Calculated properties

At the HSE06@PBE level, GaB2N3 in Fmm2 shows a computed smallest direct gap of 4.888 eV. At the DFT (PBEsol) level, Mg3As2 in #224 shows a computed smallest direct gap of 0.710 eV. In the lab, Mg3As2 (cubic, Ia-3) shows a band gap of 2.6 eV. According to DFT (PBE), LaYH6O6 in P-6 (+1.2% biaxial strain in the (0001) plane) has a computed smallest direct gap of 3.785 eV. According to GW (G0W0@PBE), GeSi3C4 in #156 (on the lattice of SnSi3C4) has a computed smallest direct gap of 4.058 eV. According to GW (G0W0@PBE), K2TaNbO6 in P4mm (+1.5% uniaxial strain along [100]) has a computed smallest direct gap of 3.462 eV. At the PBE0 level, Cu2O in Pn-3m shows a computed smallest direct gap of 2.809 eV. In experiments on it, the band gap is 2.0 eV (cuprite). According to HSE06@PBE, wurtzite ZnS (-2.4% biaxial strain in the (0001) plane) has a computed smallest direct gap of 3.235 eV. In the lab, unstrained ZnS (2H, P63mc) shows a band gap of 3.91 eV (2 K, gap at Gamma). At the PBE0 level, In10SbP3As6 in #1 (+4.5% shear strain between [001] and [100]) (remark: doubtful: the step to a band edge, which was taken from another method's bands, may not hold here) shows a computed smallest direct gap of 1.214 eV. According to PBE0, In2Al2AsPSb2 in #25 has a computed smallest direct gap of 1.427 eV. At the DFT (PBEsol) level, SiSn in #186 (remark: doubtful: the gap is so narrow that the bands may be crossed or inverted) shows a computed smallest direct gap of 0.130 eV. According to DFT (PBE), MgO in #136 has a computed smallest direct gap of 3.666 eV. When MgO (Fm-3m) is measured, the band gap is 7.8 eV (direct). According to HSE06@PBE, ferroelectric LiNbO3 in #161 (-3% uniaxial strain along [1-100]) has a computed smallest direct gap of 5.502 eV. When unstrained LiNbO3 (R3c) is measured, the smallest direct gap is 3.9 eV (single crystal, 298 K, direct transition).